bare α-Al2O3(0001), surface Al atom (bonded to 3 O, and to Cl of the adsorbate; 0.6 Å above the adsorbate-free surface's top heavy atom; one of 3 alike) beside reacted PCl3 (split into P (on O) and 3 × Cl (on Al)), coverage 0.73 per nm² | r2SCAN on r2SCAN+rVV10 geometries (remark: other products may be lower) | Bader charge of Al (ground state): 2.46 e | Bader charge of Al (with the core hole, counting its charge): 2.87 e
AlN(0001), with NH2 on three in four of the top Al atoms and NH3 on the rest, Al atom (bonded to 2 C and Cl, and to N of the surface) of intact adsorbed AlMe2Cl, coverage 1.00 per nm² | r2SCAN on r2SCAN+rVV10 geometries (remark: the slab has an unscreened polarization field) | Bader charge of Al (ground state): 2.32 e | Bader charge of Al (with the core hole, counting its charge): 2.40 e | adsorbate's gain of Bader electrons with the core hole (which overstates the charge transfer): 0.22